Relaxed structures from a DFT study of As on Ga's site near the interface of Al2O3 on cation-terminated In0.5Ga0.5As(001)

They can include metastable forms and reference structures, such as a clean host or a free molecule. Learned potentials proposed many of the starting structures, and made any amorphous part.

A periodic cell (Al58As49Ga27H2In28O98, charge +1, net moment 1 μB), relaxed in HSE06:
262
Lattice="11.849 0 0 0 11.7451 0 0.4268 0.5867 31.418" pbc="T T T"
In 6.519 5.638 0.017
In 0.498 0.111 0.057
Ga 9.096 3.138 0.077
O 7.879 10.594 0.119
Ga 2.666 3.311 0.224
In 11.431 6.616 0.267
In 6.154 0.061 0.453
Ga 2.933 9.173 0.839
Ga 8.979 9.28 0.83
As 4.402 4.739 1.519
As 7.659 1.817 1.657
As 10.272 4.716 1.652
As 7.541 7.474 1.743
As 1.696 1.675 1.825
As 1.557 7.481 1.823
As 10.566 10.784 1.872
As 4.449 10.632 2.005
In 0.069 3.235 3.105
In 5.948 3.278 3.071
Ga 9.044 0.381 3.211
Ga 3.124 6.096 3.176
Ga 8.907 6.09 3.227
In 6.021 8.971 3.279
In 0.104 9.131 3.304
Ga 3.034 0.36 3.384
As 1.705 4.651 4.629
As 7.656 10.554 4.619
As 4.487 1.815 4.715
As 10.336 1.86 4.707
As 7.537 4.656 4.683
As 4.357 7.605 4.731
As 10.325 7.588 4.669
As 1.706 10.562 4.786
In 6.063 0.263 6.114
In 11.92 0.336 6.14
Ga 3.061 3.237 6.147
In 0.122 6.147 6.104
Ga 8.985 9.091 6.114
Ga 8.948 3.267 6.16
In 5.996 6.152 6.161
Ga 3.049 9.097 6.219
As 1.689 1.775 7.624
As 7.602 1.775 7.614
As 4.407 4.696 7.642
As 10.356 4.717 7.621
As 1.668 7.614 7.648
As 7.603 7.65 7.613
As 4.45 10.58 7.63
As 10.336 10.574 7.596
Ga 9.014 0.341 9.034
Ga 3.065 0.303 9.069
In 6.01 3.231 9.094
In 11.942 3.239 9.092
Ga 3.052 6.158 9.096
Ga 8.959 6.17 9.06
In 6.005 9.088 9.099
In 11.933 9.135 9.069
As 1.688 10.571 10.538
As 7.587 10.665 10.498
As 4.409 1.771 10.558
As 10.359 1.753 10.568
As 1.663 4.729 10.569
As 7.625 4.711 10.556
As 4.439 7.592 10.579
As 10.395 7.59 10.579
In 11.952 0.274 12.026
In 6.024 0.354 12.042
Ga 3.024 3.242 11.993
Ga 8.997 3.246 12.012
As 8.912 9.035 12.031
Ga 3.02 9.056 11.971
In 6.043 6.139 12.073
In 11.969 6.139 12.143
As 4.41 10.518 13.359
As 1.653 1.815 13.486
As 7.627 1.832 13.492
As 4.421 4.654 13.498
As 10.338 10.469 13.498
As 10.368 4.639 13.565
As 1.694 7.658 13.566
As 7.64 7.521 13.686
Ga 3.076 12.019 14.76
Ga 8.953 0.295 14.892
In 5.975 9.167 14.927
In 5.965 3.194 15.03
Ga 3.069 6.118 14.953
In 11.941 3.21 15.115
In 11.823 8.944 15.099
Ga 9.059 6.008 15.154
As 1.589 10.71 16.21
As 4.507 1.464 16.349
As 7.465 10.762 16.328
As 4.508 7.567 16.392
As 10.374 1.566 16.477
As 1.774 4.704 16.496
As 7.632 4.522 16.569
As 10.403 7.422 16.724
Ga 2.902 9.067 17.416
Ga 8.772 9.105 17.516
Ga 3.078 2.905 17.653
In 6.421 6.449 17.819
In 0.422 0.496 18.032
Ga 8.876 2.785 18.017
O 1.532 8.017 18.155
In 6.09 0.394 18.312
In 0.56 6.183 18.346
O 7.382 8.168 18.391
O 1.619 2.128 18.591
O 7.854 1.475 18.939
O 4.345 3.339 18.952
H 9.685 3.669 19.006
O 2.836 10.031 19.085
O 8.77 10.161 19.121
O 3.367 6.019 19.522
O 4.354 0.709 19.602
Al 1.377 8.994 19.599
O 5.753 10.269 19.666
O 0.743 4.619 19.782
Al 4.581 4.84 19.806
O 6.066 5.84 19.791
Al 7.241 9.302 19.767
O 11.532 9.344 19.845
O 11.664 11.773 19.943
Al 1.175 2.952 20.09
Al 10.213 10.641 20.139
Al 4.061 10.797 20.152
O 11.831 6.958 20.468
Al 4.405 2.25 20.594
Al 8.038 1.474 20.766
O 11.489 2.501 20.826
O 6.303 2.211 20.901
O 2.303 8.328 20.946
Al 3.119 6.813 21.011
O 9.598 0.484 21.12
O 2.63 2.932 21.096
O 7.217 8.209 21.193
Al 0.484 5.512 21.266
Al 11.041 8.338 21.338
O 4.778 4.023 21.384
Al 6.223 6.713 21.366
O 9.617 9.524 21.4
O 8.599 3.096 21.498
Al 11.448 0.848 21.643
O 3.22 10.624 21.794
Al 6.742 3.686 21.917
O 7.374 11.931 21.93
Al 10.324 3.284 21.951
O 2.147 5.661 22.001
O 4.578 6.924 21.984
O 4.34 1.189 22.176
O 10.984 4.908 22.241
O 1.279 0.926 22.387
Al 3.095 4.083 22.447
O 6.96 5.437 22.354
O 9.931 7.386 22.463
Al 8.528 8.546 22.492
O 0.374 9.045 22.52
Al 2.19 9.252 22.468
Al 6.017 1.086 22.627
Al 9.012 11.492 22.813
Al 2.901 12.106 22.823
O 10.897 11.428 23.014
O 11.04 2.309 23.249
O 6.559 2.689 23.36
Al 10.306 6.034 23.5
O 1.634 3.746 23.61
O 2.915 8.098 23.625
O 4.187 4.755 23.699
O 8.584 9.956 23.657
Al 1.072 2.059 23.793
Al 3.836 6.559 23.81
O 7.635 7.685 23.826
Al 11.84 10.218 23.81
O 8.877 1.159 23.956
Al 7.303 5.986 24.043
O 1.826 10.328 24.055
O 8.976 5.178 24.242
O 6.209 0.46 24.387
O 2.827 1.284 24.36
O 11.784 6.36 24.44
Al 7.372 1.772 24.603
Al 1.214 5.11 24.728
O 5.311 6.812 24.734
Al 10.34 1.686 24.914
Al 8.206 8.94 25.09
Al 2.433 8.976 25.087
O 12.118 1.461 25.236
Al 5.065 4.659 25.246
O 6.825 4.785 25.244
O 2.66 5.942 25.248
O 11.057 9.557 25.234
O 6.387 9.549 25.396
O 9.505 7.564 25.543
Al 8.563 4.146 25.717
Al 11.434 7.772 25.702
O 10.267 3.366 25.788
Al 3.722 1.47 25.886
Al 5.427 8.162 25.893
Al 6.113 11.229 25.868
O 4.646 3.037 25.969
O 7.868 2.522 26.059
O 1.277 8.316 26.204
O 3.757 8.762 26.204
O 9.779 0.506 26.286
O 1.061 4.314 26.31
O 4.612 11.822 26.547
O 8.626 9.702 26.682
Al 10.317 10.511 26.693
Al 0.767 1.057 26.841
O 4.554 5.367 26.904
Al 2.644 5.113 27.018
O 2.421 1.494 27.123
Al 11.448 3.673 27.092
O 11.164 6.577 27.052
Al 9.401 6.66 27.051
O 6.597 7.477 27.082
O 12.123 11.185 27.058
O 6.98 12.06 27.217
O 8.741 5.055 27.254
Al 8.489 1.293 27.377
Al 2.629 8.103 27.586
Al 4.874 3.676 27.735
O 11.581 2.078 27.875
O 1.946 6.463 27.979
Al 7.66 8.845 28.025
Al 5.62 6.341 28.123
O 3.124 3.819 28.207
O 10.851 9.463 28.207
Al 12.136 6.215 28.444
O 4.192 7.572 28.395
O 6.094 9.711 28.443
Al 5.44 12.133 28.354
O 4.934 2.111 28.476
O 8.793 2.684 28.534
O 6.28 4.628 28.474
O 8.889 7.474 28.461
Al 0.394 10.42 28.608
Al 8.02 4.234 28.718
O 11.774 4.505 28.684
O 1.989 9.537 28.676
Al 3.104 1.965 28.753
O 9.259 12.074 28.836
O 3.739 11.915 29.141
Al 10.605 1.399 29.232
Al 10.016 8.484 29.449
Al 5.218 8.57 29.418
O 8.469 9.516 29.504
O 11.467 7.196 29.677
Al 3.053 10.483 29.747
O 11.787 11.772 29.719
O 6.192 7.113 29.751
Al 8.084 11.168 29.773
O 6.532 12.04 29.836
O 1.743 2.138 29.92
Al 0.652 3.538 30.013
O 8.32 4.758 30.441
O 10.901 2.684 30.56
O 4.2 9.385 30.572
H 4.155 3.265 30.684
O 1.495 4.646 31.071
O 10.46 8.801 31.179
O 2.169 10.787 31.235

A periodic cell (Al58As49Ga27H2In28O98), relaxed in HSE06:
262
Lattice="11.849 0 0 0 11.7451 0 0.4268 0.5867 31.418" pbc="T T T"
In 6.522 5.661 0.024
In 0.51 0.118 0.076
Ga 9.096 3.151 0.072
O 7.893 10.619 0.116
Ga 2.679 3.331 0.226
In 11.434 6.638 0.268
In 6.161 0.079 0.455
Ga 2.945 9.187 0.849
Ga 8.989 9.302 0.831
As 4.407 4.761 1.517
As 10.278 4.733 1.643
As 7.664 1.837 1.656
As 7.547 7.505 1.734
As 1.708 1.698 1.824
As 1.563 7.496 1.825
As 10.572 10.801 1.877
As 4.459 10.651 2.006
In 0.079 3.257 3.107
In 5.955 3.304 3.078
Ga 9.051 0.403 3.218
Ga 3.132 6.115 3.185
Ga 8.919 6.125 3.217
In 6.034 8.995 3.29
In 0.113 9.15 3.313
Ga 3.044 0.382 3.386
As 1.713 4.672 4.631
As 7.666 10.578 4.626
As 4.494 1.838 4.712
As 10.346 1.886 4.699
As 7.54 4.71 4.662
As 4.369 7.625 4.73
As 10.337 7.608 4.672
As 1.715 10.587 4.78
In 6.068 0.291 6.125
In 11.925 0.355 6.143
Ga 8.958 3.326 6.126
In 0.14 6.174 6.121
Ga 8.997 9.112 6.129
Ga 3.071 3.26 6.156
In 6.011 6.188 6.182
Ga 3.059 9.12 6.218
As 1.694 1.797 7.621
As 7.604 1.864 7.557
As 4.416 4.721 7.646
As 10.365 4.738 7.614
As 7.615 7.68 7.633
As 4.455 10.594 7.623
As 10.341 10.605 7.596
As 1.691 7.642 7.654
Ga 8.985 0.425 8.972
Ga 3.069 0.316 9.066
In 6.02 3.259 9.108
In 11.955 3.268 9.1
Ga 3.082 6.191 9.119
Ga 8.987 6.193 9.077
In 11.929 9.144 9.078
In 6.049 9.17 9.128
As 7.64 10.781 10.432
As 10.367 1.769 10.547
As 1.701 10.573 10.537
As 4.406 1.788 10.552
As 7.636 4.732 10.571
As 1.676 4.752 10.577
As 4.5 7.611 10.595
As 10.412 7.601 10.585
In 11.92 0.245 12.015
In 6.044 0.356 11.989
Ga 3.013 3.235 11.993
Ga 9.008 3.244 12.012
As 8.818 8.992 11.995
Ga 3.044 9.054 11.969
In 11.953 6.143 12.147
In 6.085 6.153 12.147
As 4.46 10.498 13.35
As 10.297 10.418 13.448
As 1.653 1.773 13.469
As 7.63 1.819 13.484
As 4.418 4.636 13.496
As 10.37 4.622 13.583
As 1.702 7.65 13.563
As 7.695 7.426 13.808
Ga 3.085 11.976 14.742
In 5.997 9.091 14.921
Ga 8.953 11.995 14.861
In 5.963 3.167 15.022
Ga 3.065 6.098 14.951
In 11.946 3.169 15.098
In 11.787 8.923 15.062
Ga 9.015 5.907 15.222
As 1.575 10.677 16.19
As 4.495 1.439 16.342
As 7.461 10.729 16.317
As 4.49 7.549 16.401
As 10.365 1.529 16.459
As 1.764 4.678 16.489
As 7.611 4.433 16.637
As 10.394 7.385 16.722
Ga 2.879 9.041 17.411
Ga 8.766 9.074 17.51
Ga 3.072 2.888 17.643
In 6.41 6.42 17.803
In 0.42 0.478 18.008
Ga 8.871 2.727 18.022
O 1.523 7.985 18.167
In 6.084 0.361 18.287
In 0.513 6.167 18.312
O 7.375 8.136 18.39
O 1.615 2.11 18.591
O 7.845 1.423 18.952
O 4.338 3.318 18.954
H 9.715 3.574 19.017
O 2.817 10.014 19.085
O 8.761 10.128 19.125
O 3.374 6.003 19.524
O 4.356 0.688 19.607
Al 1.367 8.967 19.601
O 5.737 10.236 19.666
O 0.732 4.613 19.772
Al 4.583 4.823 19.801
O 6.068 5.821 19.795
Al 7.228 9.275 19.756
O 11.527 9.335 19.854
O 11.651 11.762 19.928
Al 1.171 2.946 20.08
Al 10.203 10.625 20.131
Al 4.05 10.776 20.143
O 11.825 6.956 20.48
Al 4.4 2.234 20.586
Al 8.031 1.456 20.766
O 11.493 2.488 20.835
O 6.298 2.199 20.907
Al 3.118 6.801 21.005
O 2.301 8.315 20.951
O 9.595 0.473 21.121
O 2.622 2.924 21.094
O 7.216 8.196 21.195
Al 0.482 5.505 21.256
Al 11.037 8.332 21.346
O 4.775 4.011 21.384
Al 6.219 6.699 21.361
O 9.617 9.523 21.412
O 8.595 3.083 21.5
Al 11.45 0.826 21.62
O 3.214 10.617 21.795
Al 10.321 3.272 21.95
Al 6.738 3.677 21.913
O 7.371 11.923 21.939
O 2.145 5.652 21.999
O 4.575 6.918 21.986
O 4.334 1.187 22.18
O 10.982 4.9 22.235
O 1.272 0.917 22.387
Al 3.095 4.074 22.441
O 6.959 5.428 22.355
O 9.923 7.38 22.47
Al 8.522 8.541 22.493
O 0.372 9.038 22.528
Al 2.187 9.245 22.468
Al 6.012 1.084 22.623
Al 9.014 11.483 22.81
Al 2.896 12.101 22.822
O 10.899 11.427 23.013
O 11.034 2.323 23.266
O 6.557 2.687 23.361
Al 10.308 6.023 23.492
O 1.633 3.74 23.611
O 2.913 8.096 23.628
O 4.182 4.752 23.698
O 8.581 9.952 23.661
Al 1.058 2.056 23.786
Al 3.832 6.556 23.801
O 7.628 7.681 23.832
Al 11.84 10.217 23.811
O 8.879 1.149 23.957
Al 7.309 5.98 24.04
O 1.824 10.325 24.059
O 8.978 5.174 24.245
O 6.206 0.459 24.388
O 2.823 1.279 24.36
O 11.778 6.354 24.441
Al 7.375 1.767 24.596
Al 1.211 5.103 24.725
O 5.299 6.809 24.737
Al 10.336 1.69 24.918
Al 8.201 8.938 25.092
Al 2.428 8.972 25.088
O 12.115 1.46 25.238
Al 5.06 4.669 25.245
O 6.821 4.79 25.247
O 2.654 5.94 25.247
O 11.054 9.559 25.235
O 6.381 9.55 25.396
O 9.5 7.569 25.55
Al 8.558 4.148 25.723
Al 11.427 7.77 25.701
O 10.262 3.368 25.802
Al 3.722 1.474 25.883
Al 5.421 8.163 25.89
Al 6.115 11.231 25.871
O 7.867 2.521 26.049
O 4.64 3.045 25.969
O 1.271 8.315 26.207
O 3.752 8.761 26.208
O 9.778 0.511 26.292
O 1.057 4.313 26.311
O 4.614 11.829 26.549
O 8.62 9.708 26.681
Al 10.314 10.515 26.691
Al 0.769 1.058 26.839
O 4.546 5.375 26.905
Al 2.638 5.115 27.015
O 2.422 1.496 27.122
Al 11.448 3.672 27.098
O 11.158 6.578 27.055
Al 9.395 6.666 27.056
O 6.589 7.482 27.083
O 12.126 11.186 27.059
O 6.983 12.062 27.221
O 8.726 5.067 27.256
Al 8.487 1.308 27.383
Al 2.626 8.103 27.59
Al 4.867 3.683 27.735
O 11.583 2.075 27.878
O 1.941 6.464 27.978
Al 7.653 8.856 28.025
Al 5.611 6.35 28.128
O 3.117 3.822 28.205
O 10.847 9.469 28.203
Al 12.131 6.218 28.447
O 4.185 7.576 28.404
O 6.084 9.719 28.436
Al 5.441 12.137 28.355
O 4.931 2.116 28.474
O 8.743 2.699 28.529
O 6.263 4.641 28.482
O 8.883 7.486 28.464
Al 0.397 10.416 28.606
Al 8.001 4.251 28.723
O 11.773 4.507 28.687
O 1.991 9.537 28.68
Al 3.103 1.967 28.753
O 9.271 12.095 28.844
O 3.738 11.918 29.139
Al 10.642 1.378 29.247
Al 10.012 8.496 29.449
Al 5.216 8.579 29.419
O 8.466 9.534 29.499
O 6.194 7.128 29.749
O 11.463 7.205 29.676
O 11.806 11.762 29.726
Al 3.054 10.489 29.752
Al 8.092 11.187 29.775
O 6.534 12.047 29.836
O 1.741 2.139 29.917
Al 0.658 3.543 30.017
O 8.319 4.778 30.44
O 10.905 2.685 30.555
O 4.203 9.394 30.575
H 4.158 3.281 30.677
O 1.505 4.656 31.062
O 10.467 8.825 31.17
O 2.177 10.796 31.242

A periodic cell (Al58As49Ga27H2In28O98, charge -1, net moment 1 μB), relaxed in HSE06:
262
Lattice="11.849 0 0 0 11.7451 0 0.4268 0.5867 31.418" pbc="T T T"
In 6.514 5.653 0.028
In 0.506 0.107 0.085
Ga 9.086 3.141 0.073
O 7.879 10.604 0.116
Ga 2.678 3.32 0.228
In 11.425 6.623 0.268
In 6.148 0.065 0.456
Ga 8.974 9.284 0.83
Ga 2.937 9.174 0.851
As 4.4 4.746 1.511
As 7.653 1.821 1.65
As 10.269 4.718 1.641
As 7.535 7.491 1.737
As 1.703 1.689 1.822
As 1.553 7.481 1.818
As 10.56 10.778 1.866
As 4.449 10.636 2.009
In 0.067 3.238 3.113
In 5.941 3.283 3.077
Ga 9.036 0.372 3.209
Ga 3.119 6.095 3.182
Ga 8.907 6.108 3.221
In 6.021 8.977 3.3
In 0.096 9.13 3.312
Ga 3.031 0.367 3.391
As 1.703 4.654 4.628
As 7.651 10.56 4.628
As 4.484 1.818 4.714
As 10.335 1.844 4.68
As 7.524 4.688 4.652
As 4.351 7.601 4.724
As 10.324 7.588 4.672
As 1.694 10.57 4.772
In 6.045 0.261 6.144
Ga 8.938 3.273 6.098
In 0.124 6.149 6.125
Ga 8.981 9.091 6.137
In 11.911 0.331 6.157
Ga 3.058 3.239 6.163
In 5.994 6.164 6.184
Ga 3.032 9.098 6.212
As 1.684 1.774 7.625
As 7.59 1.838 7.555
As 4.4 4.702 7.649
As 10.358 4.658 7.562
As 7.602 7.65 7.624
As 4.419 10.563 7.619
As 10.323 10.586 7.604
As 1.665 7.629 7.651
Ga 8.977 0.419 8.995
Ga 8.988 6.11 9.014
Ga 3.042 0.283 9.088
In 6.002 3.231 9.116
In 11.941 3.237 9.112
Ga 3.059 6.179 9.121
In 6.029 9.143 9.124
In 11.906 9.124 9.102
As 7.607 10.756 10.402
As 10.388 7.488 10.493
As 10.374 1.743 10.57
As 4.398 1.756 10.562
As 1.661 4.736 10.577
As 7.624 4.71 10.554
As 4.47 7.601 10.588
As 1.649 10.578 10.572
As 8.573 8.691 11.697
In 6.065 0.341 12.006
Ga 3.005 3.221 11.993
Ga 8.995 3.23 12.006
Ga 3.017 9.049 11.967
In 11.94 6.144 12.145
In 6.084 6.156 12.126
In 11.846 11.936 12.134
As 4.451 10.494 13.347
As 10.144 10.38 13.406
As 1.645 1.769 13.467
As 7.644 1.813 13.505
As 4.401 4.643 13.476
As 10.36 4.62 13.581
As 1.663 7.678 13.57
As 7.675 7.402 13.799
Ga 3.086 11.985 14.744
Ga 3.057 6.122 14.929
In 6.027 9.113 14.908
Ga 9.05 12.016 14.876
In 5.964 3.185 14.995
In 11.728 9.043 15.008
In 11.956 3.183 15.094
Ga 9.024 5.932 15.223
As 1.585 10.688 16.202
As 4.506 1.457 16.331
As 7.487 10.759 16.313
As 4.495 7.571 16.38
As 10.371 1.598 16.512
As 1.776 4.695 16.482
As 7.605 4.449 16.625
As 10.416 7.42 16.7
Ga 2.883 9.049 17.407
Ga 8.767 9.081 17.502
Ga 3.083 2.902 17.631
In 6.405 6.436 17.783
In 0.426 0.502 17.998
Ga 8.865 2.788 18.048
O 1.543 7.983 18.181
In 6.102 0.369 18.262
In 0.495 6.182 18.28
O 7.381 8.14 18.391
O 1.635 2.122 18.595
O 7.853 1.447 18.957
O 4.348 3.324 18.956
H 9.648 3.658 19.077
O 2.825 10.018 19.095
O 8.769 10.129 19.134
O 3.392 6.009 19.527
O 4.375 0.691 19.608
Al 1.378 8.973 19.603
O 5.741 10.229 19.681
O 0.738 4.629 19.763
Al 4.601 4.83 19.795
O 6.082 5.83 19.791
Al 7.232 9.279 19.751
O 11.537 9.343 19.863
O 11.661 11.768 19.927
Al 1.18 2.964 20.071
Al 10.213 10.63 20.125
Al 4.063 10.78 20.14
O 11.827 6.97 20.491
Al 4.407 2.242 20.575
Al 8.04 1.464 20.763
O 11.506 2.497 20.837
O 6.305 2.204 20.915
Al 3.128 6.808 21.001
O 2.308 8.321 20.96
O 9.606 0.484 21.122
O 2.628 2.935 21.093
Al 0.49 5.517 21.245
O 7.228 8.201 21.197
O 4.787 4.021 21.383
Al 6.228 6.706 21.354
Al 11.046 8.344 21.351
O 9.63 9.541 21.425
O 8.601 3.089 21.513
Al 11.461 0.827 21.604
O 3.222 10.627 21.802
Al 10.33 3.278 21.947
Al 6.744 3.685 21.913
O 7.382 11.931 21.94
O 2.153 5.661 21.999
O 4.584 6.927 21.988
O 4.338 1.203 22.178
O 10.991 4.907 22.231
O 1.277 0.924 22.387
Al 3.104 4.082 22.435
O 6.967 5.437 22.356
O 9.927 7.39 22.476
Al 8.527 8.551 22.492
O 0.38 9.046 22.537
Al 2.195 9.255 22.471
Al 6.019 1.097 22.611
Al 9.025 11.486 22.803
Al 2.904 12.116 22.816
O 10.91 11.44 23.017
O 11.04 2.342 23.275
O 6.562 2.697 23.364
Al 10.316 6.026 23.485
O 1.641 3.745 23.61
O 2.919 8.104 23.633
O 4.187 4.76 23.696
O 8.584 9.959 23.665
Al 1.058 2.065 23.782
Al 3.838 6.563 23.792
O 7.631 7.688 23.835
Al 11.846 10.226 23.814
O 8.887 1.149 23.957
Al 7.322 5.985 24.036
O 1.827 10.331 24.07
O 8.988 5.18 24.247
O 6.209 0.464 24.383
O 2.827 1.285 24.359
O 11.782 6.358 24.442
Al 7.382 1.768 24.588
Al 1.215 5.107 24.721
O 5.297 6.813 24.741
Al 10.341 1.693 24.915
Al 8.203 8.943 25.091
Al 2.43 8.976 25.091
O 12.12 1.463 25.237
Al 5.065 4.682 25.242
O 6.827 4.799 25.245
O 2.657 5.943 25.247
O 11.057 9.563 25.236
O 6.381 9.555 25.397
O 9.503 7.576 25.553
Al 8.561 4.15 25.723
Al 11.429 7.773 25.7
O 10.263 3.369 25.807
Al 3.726 1.481 25.879
Al 5.422 8.167 25.89
Al 6.117 11.238 25.864
O 7.869 2.523 26.042
O 4.643 3.054 25.966
O 1.273 8.316 26.209
O 3.753 8.765 26.212
O 9.782 0.513 26.294
O 1.059 4.315 26.308
O 4.617 11.834 26.545
O 8.621 9.712 26.68
Al 10.316 10.517 26.688
Al 0.775 1.058 26.836
O 4.548 5.38 26.905
Al 2.641 5.117 27.01
O 2.426 1.498 27.119
Al 11.453 3.67 27.097
O 11.16 6.577 27.053
Al 9.398 6.667 27.055
O 6.59 7.486 27.083
O 12.131 11.186 27.058
O 6.986 12.064 27.218
O 8.725 5.07 27.256
Al 8.488 1.312 27.381
Al 2.628 8.103 27.59
Al 4.867 3.686 27.731
O 11.586 2.072 27.876
O 1.943 6.463 27.977
Al 7.654 8.858 28.022
Al 5.611 6.353 28.128
O 3.118 3.824 28.201
O 10.851 9.468 28.2
Al 12.134 6.215 28.445
O 4.186 7.576 28.406
O 6.084 9.718 28.436
Al 5.443 12.14 28.351
O 4.932 2.118 28.468
O 8.726 2.702 28.523
O 6.26 4.645 28.481
O 8.883 7.487 28.461
Al 0.403 10.411 28.602
Al 7.997 4.255 28.723
O 11.775 4.504 28.685
O 1.997 9.536 28.678
Al 3.104 1.97 28.753
O 9.273 12.101 28.848
O 3.741 11.918 29.137
Al 10.656 1.367 29.249
Al 10.013 8.495 29.445
Al 5.218 8.579 29.42
O 8.47 9.54 29.489
O 6.196 7.128 29.749
O 11.467 7.205 29.671
O 11.812 11.752 29.725
Al 3.058 10.489 29.753
Al 8.091 11.19 29.775
O 6.532 12.048 29.831
O 1.736 2.132 29.909
Al 0.656 3.537 30.018
O 8.316 4.776 30.438
O 10.903 2.678 30.55
O 4.205 9.393 30.575
H 4.143 3.255 30.67
O 1.507 4.65 31.057
O 10.454 8.808 31.168
O 2.176 10.79 31.239
